With DD-PBE0 on HSE06 geometries, we obtain for Be on Ga's site next to interstitial F in wurtzite GaN (P63mc) (charge -1, spin 1/2, about Cs symmetry, nucleus: Ga with 4 N at 1.87 to 1.96 Å, 1.87 Å from the atom with the most spin) a quadrupole coupling eQVzz/h of ⁶⁹Ga of 20.7 MHz and a net spin on the atom (in its Voronoi cell) of -0.004 electrons.